Simulation summary

r2SCAN+rVV10 run on organosilicate glass (SiCOH) with one methyl group to each Si (modelled as Si22C22O33H66), reaction Si-CH3 + H2S → Si-SH + CH4 of one molecule with one Si-CH3 bond, at one 1.85 Å bond picked as typical, with the attacked Si bonded to 3 O and 1 C, and the leaving C to 3 H and 1 Si at angles of 110°, 111° and 112° to the bond, in the product (remark: the glass is a bond-switching model) finished: Bader charge on Si at the site of attack = 3.14 e, AIM charge on the sulfur atom from the reactant molecule = -0.69 e
r2SCAN+rVV10 run on non-crystalline silicon oxycarbide containing 9 atom % C but no H (simulation cell Si42C10O64), reaction Si-C + HBr → Si-Br + H-C of one molecule with one Si-C bond, at one 1.97 Å bond picked for a low product, with the attacked Si bonded to 3 O and 1 C, and the leaving C to 4 Si at angles of 100°, 110° and 111° to the bond, at the transition state (remark: the glass is a bond-switching model; other bonds change too; the highest of 2 saddles; a higher saddle may lie on the way) finished: Bader charge on Si at the site of attack = 3.04 e, partial charge (Bader) on the leaving C = -2.66 e, AIM charge on the bromine atom from the reactant molecule = -0.66 e, QTAIM charge of the transferred H atom = 0.67 e
r2SCAN+rVV10 run on hydrogenated amorphous silicon carbonitride (SiCN:H) with 21% H (modelled as Si46N32C26H28), reaction Si-N + H2 → Si-H + H-N of one molecule with one Si-N bond, at one 1.81 Å bond picked as typical, with the attacked Si bonded to 3 N and 1 C, and the leaving N to 3 Si at angles of 113° and 121° to the bond, with the molecule beside it, before it reacts (remark: the glass is a bond-switching model; other bonds change too) finished: Bader charge on Si at the site of attack = 3.01 e, partial charge (Bader) on the leaving N = -2.27 e, atoms-in-molecules (AIM) net charge of the molecule's attacking hydrogen = 0.00 e, QTAIM charge of the transferred H atom = -0.03 e
r2SCAN+rVV10 run on glassy SiO_x at x = 1.75 (Si40O70 structural model), reaction Si-O + HCl → Si-Cl + H-O of one molecule with one Si-O bond, at one 1.65 Å bond picked for a low transition state, with the attacked Si bonded to 3 O and 1 Si, and the leaving O to 2 Si at an angle of 135° to the bond, at the transition state (remark: the glass is a bond-switching model) finished: Bader charge on Si at the site of attack = 2.28 e, partial charge (Bader) on the leaving O = -1.47 e, AIM charge on the chlorine atom from the reactant molecule = -0.73 e, QTAIM charge of the transferred H atom = 0.65 e
r2SCAN+rVV10 run on hydrogenated amorphous silicon carbide (SiC:H) with 42% H (modelled as Si40C44H60), reaction Si-C + H2S → Si-SH + H-C of one molecule with one Si-C bond, at one 1.9 Å bond picked for a low transition state, with the attacked Si bonded to 4 C, and the leaving C to 4 Si at angles of 86°, 121° and 122° to the bond, in the product (remark: the glass is a bond-switching model) finished: Bader charge on Si at the site of attack = 2.68 e, partial charge (Bader) on the leaving C = -2.05 e, AIM charge on the sulfur atom from the reactant molecule = -0.55 e, QTAIM charge of the transferred H atom = -0.10 e
r2SCAN+rVV10 run on bond-switch-generated a-SiO2 of normal density, reaction Si-O + HBr → Si-Br + H-O of one molecule with one Si-O bond, at one 1.61 Å bond picked as typical, with the attacked Si bonded to 4 O, and the leaving O to 2 Si at an angle of 146° to the bond, before the molecule comes (remark: the glass is a bond-switching model) finished: Bader charge on Si at the site of attack = 3.27 e, partial charge (Bader) on the leaving O = -1.63 e
r2SCAN+rVV10 run on a-Si:H with 10 at.% H (H12Si108 model), reaction Si-Si + H2S → Si-SH + H-Si of one molecule with one Si-Si bond, at one 2.39 Å bond picked for a low transition state, with the attacked Si bonded to 4 Si, and the leaving Si to 4 Si at angles of 94°, 120° and 124° to the bond, before the molecule comes (remark: a learned potential made the glass) finished: Bader charge on Si at the site of attack = 0.00 e, partial charge (Bader) on the leaving Si = -0.04 e